Simulation summary

Formula; Space group; Case; Functional; Result
rhombohedral Ra2TeSe; R-3m; antimony substituting for tellurium; the study of a defect (r²SCAN+rVV10, against HSE06's band edges); defect formation energy E_f (E_F at midgap, most favorable chemical potentials) 0.81 eV
monoclinic Re3Se4Br; P21/c; interstitial hydrogen; the study of a defect (r²SCAN+rVV10, against HSE06's band edges); "defect formation energy E_f (E_F at midgap, most favorable chemical potentials) 1.90 eV; formation energy of H_i⁺ at the VBM 0.83 eV"
tetragonal YAgTe2; P-421m; interstitial hydrogen; the study of a defect (r²SCAN+rVV10, against HSE06's band edges); defect formation energy E_f (E_F at midgap, most favorable chemical potentials) 1.92 eV
orthorhombic KGaH2; Pnma; hydrogen self-interstitial; the study of a defect (r²SCAN, against HSE06's band edges); defect formation energy E_f (E_F at midgap, most favorable chemical potentials) 1.34 eV
rhombohedral NaIrSe2; R-3m; interstitial hydrogen; the study of a defect (r²SCAN, against HSE06's band edges); "defect formation energy E_f (E_F at midgap, most favorable chemical potentials) 1.94 eV; formation energy of H_i⁺ at the VBM 1.07 eV"
BPSe2S2; P-4; Be on B's site; the study of a defect (r²SCAN+rVV10, against HSE06's band edges); defect formation energy E_f (E_F at midgap, most favorable chemical potentials) 0.27 eV
cubic BeTe; F-43m; interstitial hydrogen; the study of a defect (r²SCAN, against HSE06's band edges); defect formation energy E_f (E_F at midgap, most favorable chemical potentials) 2.02 eV
scheelite-type CsTcO4; -; barium substituting for cesium; the study of a defect (r²SCAN, against HSE06's band edges, with one trapped carrier's self-interaction removed); defect formation energy E_f (E_F at midgap, most favorable chemical potentials) -1.40 eV